Computed values

Formula	Space group	Method	Remark	Formation enthalpy [eV atom⁻¹]
orthorhombic CrVS₄	#65	PBE	-	-0.59
orthorhombic Tm₅DyMn₆Si₆	#44	PBE	-	-0.50
hexagonal Mn₃Pd₉B₅	#189	PBE	-	-0.12
Co4GeSi3	R3	PBEsol	doubtful: it includes the strain energy of another functional's geometry	-0.50
monoclinic SnGeSiS₆	#9	PBE	-	-0.39
rhombohedral BiAlO₃	#167	SevenNet-l3i5 (machine-learned potential)	-	-2.07
LaYAl2O6	R32	LDA	doubtful: it includes the strain energy of another functional's geometry	-3.64
tetragonal RhMoAl₂	#123	WC	doubtful: it includes the strain energy of another functional's geometry	-0.49